First-principles data

Formula & System & Method & Remark & Result \\
\hline
bare NiSi (010) substrate (Pnma axes, b < a, c) & Al atom (bonded to 3 Cl, and to Si of the surface) of intact adsorbed AlCl3, adsorbed at an areal density of 0.89/nm² & r²SCAN+rVV10 & the thin slab distorts; the surface is metastable, as it has a lower form & shortest Al–Cl bond length 2.10 angstrom; d$_{max}$(Al–Cl) 2.31 angstrom; distance from adsorbate Al to the bonded surface Si atom 2.46 angstrom; height above the topmost non-hydrogen atom of the adsorbate-free surface 2.3 angstrom \\
α-cristobalite SiO$_2$(101) surface with 2.4 OSi(CH3)3 and 2.4 OH groups per nm² & Al atom (bonded to 3 Cl, and to O of the surface) of intact adsorbed AlCl3, adsorbed at an areal density of 0.61/nm² & r²SCAN+rVV10 & one of several forms of this termination & shortest Al–Cl bond length 2.10 angstrom; d$_{max}$(Al–Cl) 2.12 angstrom; distance from adsorbate Al to the bonded surface O atom 1.89 angstrom; height above the topmost non-hydrogen atom of the adsorbate-free surface -1.7 angstrom \\